DFT results

Co₃Ge₂ (P-6m2), (11-20) slab, 7.9 Å thick layer / DFT (r2SCAN) / density of states N(E) averaged over approximately EF ± 0.2 eV 0.721 states/eV per atom / DOS spin polarization near EF -33.79 % / largest atomic spin magnetic moment 1.710 μB
Sc2O3 (R-3c), (0001) surface, 9.4 Å film / DFT (PBE) / calculated min. direct gap 4.213 eV; vs experiment: bulk Sc2O3 (Ia-3): band gap 5.7 eV
Si₅C (I-4m2), substitutional boron impurity at the carbon site (B_C), 1 in every 5 substituted / DFT (r2SCAN) / a 3.575 Å / c 15.60 Å / avg. dopant–NN distance (4 neighbors) 2.123 Å / change in average atomic volume 0.937 %
TiNiSi₂ (Pmn2₁), (100) slab, 7.6 Å thick layer / WC / density of states N(E) averaged over approximately EF ± 0.2 eV 0.474 states/eV per atom
NbMoN₂ (P-6m2), substitutional tantalum impurity at the niobium site (Ta_Nb), 1 in every 8 substituted / DFT (r2SCAN) / density of states N(E) averaged over approximately EF ± 0.4 eV 0.400 states/eV per atom
In₂PO₅ (P-1), substitutional fluorine impurity at the oxygen site (F_O) (site 3 of 5), 1 in every 20 substituted / SevenNet-l3i5 (machine-learned potential) / substitution energy 0.01 eV
Au₃Mg₂ (P-3m1) / DFT-LDA / density of states N(E) averaged over approximately EF ± 0.2 eV 0.304 states/eV per atom
Pt2GeSi (Pmn21), (100) surface, 5.5 Å film / WC / density of states N(E) averaged over approximately EF ± 0.2 eV 0.451 states/eV per atom